Computed values

vdW-DF-cx gives Cs substituting for Ba (site 2 of 4) in Ba5CrN5 (C2/m) (1 in 20) a net spin magnetization integrated over the cell of 1 Bohr magnetons and a largest single-site spin moment (m_max) of 0.129 Bohr magnetons.
PBEsol+SOC gives neutral V(Sb) in CoSb2O6 (P-31m) (27-site supercell) (remark: not the ground state; doubtful: the moment doesn't fit the electron count, so bands are partly filled on this k-mesh) a net spin magnetization integrated over the cell of 10.43 Bohr magnetons, a largest single-site spin moment (m_max) of 2.330 Bohr magnetons and a maximum absolute local orbital moment of 0.103 Bohr magnetons.
GGA-PBEsol predicts that a neutral O vacancy (site 1 of 2) in Ac2CoCuO6 (C2/m) (40-atom cell) (remark: doubtful) has a net spin magnetization integrated over the cell of 4.537 Bohr magnetons.
r²SCAN gives Co(Ni) in elpasolite Rb2NaNiF6 (1-in-4 replacement) a net spin magnetization integrated over the cell of 13 Bohr magnetons and a largest single-site spin moment (m_max) of 3.316 Bohr magnetons.